| Formula | Case | Theory | Remark | Equilibrium charge state for E_F = E_VBM of 4H-SiC [e] | Thermodynamically stable charge state with the Fermi level at the 4H-SiC CBM [e] |
|---|---|---|---|---|---|
| near-interfacial Si-site C in the SiO2/4H-SiC(11-20) system | within a-SiO2, 2.1 Å beyond interface 2, first shell of 4 O | TASK | one site in one model; shallow levels aren't counted; includes a wider rearrangement of the stack; its rebonding leaves an atom further out short of a bond; involves a charge that breaks a bond of the interface's own; its depth differs with its charge | 2 | -2 |